Calculated properties

SrNbH5 [Pnnm] by HSE06 -> calculated band gap 0.33 eV